Computed values

| Formula | Theory | Remark | Activation barrier from the adsorbed reactant [eV] |
|---|---|---|---|
| CCHC* → CHC* + C* on Ru(10-15) | r2SCAN+rVV10//rev-vdW-DF2 | the same calculation in rev-vdW-DF2 missed its lab check | 0.79 |
| the reaction CH2N* → HCN* + H* on Mo(110) | RPBE//rev-vdW-DF2 | - | 0.49 |